LaBrClI (P-1) (2 + 2 superlattice) was studied in SCAN+rVV10 (remark: doubtful: it includes the strain energy of another functional's geometry), where its formation energy equals -2.45 eV per atom.
Within LDA, TlInSn2Bi2 (Pm) (1 + 1 superlattice) is found to have a formation energy of 0.05 eV per atom.
GdTi2Ir2 (I4/mmm) was studied in r²SCAN, where its formation energy equals -0.88 eV per atom.
TaMoVCrC2 (Pm) (2 + 2 superlattice) was studied in PBEsol, where its formation energy equals -0.37 eV per atom.
Within LDA, CrMnAs2 (Pmn21) (remark: doubtful: it includes the strain energy of another functional's geometry) is found to have a formation energy of -0.27 eV per atom.
Within r2SCAN+rVV10, HfTiCo2B6 (Amm2) (1/1 superlattice) is found to have a formation energy of -0.72 eV per atom.
HfTaTeSSe2 (Pm) (2/2 superlattice) was studied in HSE06 (remark: doubtful: it includes the strain energy of another functional's geometry), where its formation energy equals -1.08 eV per atom.
Within r²SCAN, Ti2Sn (P63/mmc) is found to have a formation energy of -0.38 eV per atom.
Within HSE06, Cs2Tl2NiPdSe4 (Pmm2) (1/1 superlattice) is found to have a formation energy of -0.71 eV per atom.
When CaSiO3 (phase not stated) is measured, the formation enthalpy is -1584 kJ/mol (298 K). Within HSE06, cubic CaSiO3 perovskite (Pm-3m) is found to have a formation energy of -2.91 eV per atom.
Within MS1, CsAuSe2 (P4/mbm) (remark: doubtful: it includes the strain energy of another functional's geometry) is found to have a formation energy of -0.70 eV per atom.
Within r²SCAN, MgCdTeSe (P4mm) (4/4 superlattice) is found to have a formation energy of -0.83 eV per atom.
Within LDA, LiIr2Si (Fm-3m) is found to have a formation energy of -0.73 eV per atom.
SrSbO2Br (P21/m) was studied in PBEsol, where its formation energy equals -2.10 eV per atom.
YZrCo2Al (Imm2) was studied in LDA (remark: doubtful: it includes the strain energy of another functional's geometry), where its formation energy equals -0.44 eV per atom.
Within r²SCAN, Ca2Mg4Se3S3 (P2/m) (1/1 superlattice) is found to have a formation energy of -1.80 eV per atom.